DFT results

r²SCAN ΔSCF gives an O atom (neighbours Ga at 1.84 Å (which has 4 O), In at 2.10 Å (5 O), In at 2.13 Å (6 O)) in non-crystalline InGaZnO4 formed by cooling at 270 kelvin per picosecond (defect-free, melt-quenched sample 8) (remark: not checked against measurements; a learned potential made the glass) an O 1s core-level shift (CLS) from the mean O binding energy in the pristine film of 0.27 eV.

HSE06 ΔSCF on r²SCAN+rVV10 geometries gives an O atom (in C3H10NOSi; bonded to H and Si; accepting an H bond from O, donating an H bond to O) of the adsorbed product of the step O-SiMe2(NMe2)* + H2O → O-SiMe(NMe2)(OH)* + CH4 (earlier: SiMe2(NMe2)2 binds at O-H and loses NMe2 as HNMe2) on α-cristobalite SiO2(101) with 4.9 single silanols per nm² (coverage 0.61 per nm²) (remark: not checked against measurements; the product may have lower forms) an oxygen 1s core-electron binding energy shift (ΔCEBE) from O bonded to 2 H in gaseous H2O of -1.74 eV.